Simulation summary

orthorhombic K2AuBi [Cmcm] by mBJ => theoretical mBJ band gap 1.71 eV
Cs2Au2Sn [Fdd2] by mBJ => theoretical mBJ band gap 0.76 eV